{"formula": "BeLiH3", "sg": "P-1, #2", "xc": "r²SCAN", "net magnetic moment μ [μ_B/atom]": 0.00}
{"formula": "Ag2ZrSe3", "sg": "C2/m", "xc": "r²SCAN", "volume per atom [A^3/atom]": 22.6}
{"formula": "ScAgCs2F6", "sg": "P4/mmm, #123", "xc": "r²SCAN", "E_form [eV atom⁻¹]": -3.19}
{"formula": "L12 Pt3Sc", "sg": "Pm-3m, #221", "xc": "r²SCAN", "net magnetic moment μ [μ_B/atom]": 0.00}
{"formula": "NbEuB4", "sg": "P6/mmm, #191", "xc": "r²SCAN", "elastic shear modulus [GPa]": 193.2, "Young's modulus of elasticity [GPa]": 437}
{"formula": "NiCa4O5", "sg": "R-3m, #166", "xc": "r²SCAN", "E_form [eV atom⁻¹]": -2.77}
{"formula": "CsCuHfS3", "sg": "Cmcm", "xc": "r²SCAN", "net magnetic moment μ [μ_B/atom]": 0.00}
{"formula": "FeTiO4H", "sg": "Pc, #7", "xc": "r2SCAN+U", "bulk modulus B_0 [GPa]": 175}
{"formula": "BaAlBO4", "sg": "P3c1", "xc": "r²SCAN", "E_form [eV atom⁻¹]": -3.08}
{"formula": "TiUPa", "sg": "P63/mmc, #194", "xc": "r²SCAN", "E_form [eV atom⁻¹]": -0.03}
{"formula": "Ruddlesden–Popper PbCs2I2Cl2", "experimental value": "optical gap 3.01 eV (diffuse reflectance)", "xc": "HSE", "computed smallest direct gap [eV]": 3.20, "theoretical density [g/cm^3]": 4.19, "energy relative to competing phases [meV per atom]": -19}
{"formula": "BiAuK2Rb2", "sg": "P-6m2, #187", "xc": "HSE", "computed smallest direct gap [eV]": 1.22}